First-principles data

crystal, symmetry, case, lab value, functional, remark, result
MnAl (manganese aluminum), No. 141, "(1 0 1) facet, 13.2 Å thick film", -, MS1, -, work function 4.0 eV
Co₂Si₃, No. 164, -, -, PBEsol+SOC, -, density of states within about 0.2 eV of the Fermi level 0.313 states/eV per atom
RhMoTaTi(1 1 0) surface, No. 216, 11.1 Å thick film, -, optB88-vdW, -, theoretical band gap 0.0 eV
Mn₉SiGe₂, No. 164, -, -, r²SCAN, -, volume 13 Å³/atom
Cu₃Au(1 0 0) surface, No. 139, 7.4 Å thick film, "bulk Cu3Au (phase not stated): band gap 0 eV (metallic, no gap)", r²SCAN, -, theoretical band gap 0.0 eV
Al₂Ti₄HfC₃, No. 160, "point defect Nb(Hf), 1-in-4 replacement", -, GGA-PBEsol, -, density of states within about 0.4 eV of the Fermi level 0.349 states/eV per atom
CaCuAs, I41md, "(110) surface, 4.3 Å film", -, r2SCAN+D3(BJ)-ATM+SOC, -, electron affinity 3.7 eV
ZnSr₄Ba(1 1 0) surface, No. 123, 8.5 Å thick film, -, HSE, -, theoretical band gap 0.0 eV
Rh₄Mn₄Zr₃HfGe₄, No. 215, -, -, SevenNet-l3i5 (machine-learned potential), -, highest zone-centre vibration of the computed cell 233.4 cm⁻¹; energy of mixing from ZrMnRhGe and HfMnRhGe in the F-43m structure -1.250 meV/atom
CaO₃, No. 41, -, -, r²SCAN, -, mean electron mass 1.47 m_e
Pd₃Ba₄, No. 220, "point defect Baᵢ⁰, supercell size: 28 atoms", -, HSE, -, density of states within about 0.4 eV of the Fermi level 0.511 states/eV per atom
Cd₁₂GdLa₃, No. 187, -, -, HSE, -, density of states within about 0.4 eV of the Fermi level 0.515 states/eV per atom; spin polarisation near the Fermi level -2.63 %; largest spin moment on one atom 7.285 μB
TaRh2, I41/amd, "(001) surface, 17.9 Å film", -, GGA-PBEsol, -, work function 4.8 eV
Ni₄Pt₄Co, No. 139, -, -, HSE, -, net moment 0.8 μB/atom
TaNbW2S8, P3m1, "neutral W vacancy (site 2 of 2), 36-atom cell", -, HSE, -, density of states within about 0.4 eV of the Fermi level 0.308 states/eV per atom
ordered MoS₁.₅Te₀.₅, No. 12, -, -, HLE17, -, theoretical smallest direct gap 1.352 eV
Cd₆SSe₂Te₃, No. 8, "point defect Ga(Cd) (site 5 of 6), 1-in-18 replacement", -, r2SCAN+D3(BJ)-ATM, -, theoretical widest gap near the Fermi level 0.457 eV; theoretical gap between filled and empty levels 0.000 eV
Hg₂CdSe₃, No. 9, -, -, DFT-LDA, doubtful: it includes the strain energy of another functional's geometry, energy of formation -0.3 eV/atom
Sn₃Rh₂RuU₃, No. 174, -, -, GGA-PBEsol, -, volume 20 Å³/atom
ScY₄La₄(1 0 1) surface, No. 139, 9.1 Å thick film, -, vdW-DF3-opt1, doubtful: it includes the strain energy of another functional's geometry, surface energy 1.1 J/m2
CdK₂GeSe₃S, No. 8, -, -, SCAN, -, mean electron mass 0.53 m_e
Bi₄In₃AlRb₄H₄, No. 156, -, -, r²SCAN, -, theoretical band gap 0.3 eV
OsNaKCl₆, No. 149, -, -, HSE, doubtful, theoretical gap between filled and empty levels 1.486 eV
SnZr₅Ge₂, No. 69, "point defect Sb(Ge), 1-in-8 replacement", -, DFT-LDA, doubtful: it includes the strain energy of another functional's geometry, substitution energy 0.4 eV
alpha-pentatantalum trisilicide, -, "point defect Pb(Si) (9-fold site), with 16.7% lead", -, GGA-PBEsol, -, density of states within about 0.4 eV of the Fermi level 0.397 states/eV per atom
URh2Ge2, P4/nmm, "(100) surface, 4.1 Å film", -, GGA-PBEsol, not the ground state, mean distance to the nearest neighbour 2.527 Å; distance between the film's outermost nuclei 3.092 Å; shortest distance between two atoms 2.490 Å
ordered Ge₂.₅Si₄.₅C, No. 6, "point defect v(Si)⁰ (site 8 of 9), pure-element reservoirs, 32-atom supercell", -, SOGGA11, doubtful: it includes the strain energy of another functional's geometry, defect formation energy 1.5 eV
Pt₁₂CrV₃, No. 229, -, -, DFT-LDA, -, transverse speed of sound in a polycrystal 2.656 km/s; elastic Debye temperature 365.2 K
SnZnAg₂S₃Te, No. 1, "point defect As(Te), 1-in-4 replacement", -, r2SCAN0, doubtful, theoretical widest gap near the Fermi level 1.647 eV; theoretical gap between filled and empty levels 1.647 eV
ZrGe2Si3N8, Imm2, -, -, RS-DDH, -, theoretical widest gap near the Fermi level 3.141 eV; theoretical gap between filled and empty levels 3.141 eV
La2Ir4AsP3, P-4m2, "neutral Ir vacancy (site 3 of 3), 30-atom cell", -, HSE12s, -, density of states within about 0.4 eV of the Fermi level 0.287 states/eV per atom
AlGa₃NP₃, No. 156, "point defect Ga(Al)⁰, pure-element reservoirs, 32-atom supercell", -, SevenNet-0 (machine-learned potential), -, defect formation energy 0.5 eV